DFT results

r2SCAN on r2SCAN+rVV10 geometries predicts that a surface C atom (bonded to H and 3 Si; level with the adsorbate-free surface's top heavy atom) beside reacted EtOH (split into C2H5O (on Si) and H (on C)) on bare 4H-SiC(11-20) (θ = 0.93 nm⁻²) (remark: other products may be lower) has a ground-state Bader charge of C of -2.15 e and a Bader charge on C in the core-hole state, including the charge of the hole of -2.07 e.

r2SCAN on r2SCAN+rVV10 geometries predicts that a C atom (bonded to 3 H and C; one of 9 alike) of intact adsorbed Al(tBu)3 on α-cristobalite SiO2(101) slab with single (Q3) silanols at a coverage of 4.9 nm⁻² (θ = 0.61 nm⁻²) has a ground-state Bader charge of C of -0.05 e, a Bader charge on C in the core-hole state, including the charge of the hole of -1.13 e, a Bader electron gain ΔN of the adsorbate in response to core ionization (overestimates the transferred charge) of 0.05 and a difference between the highest and lowest initial-state C 1s shifts of like atoms of 0.42 eV.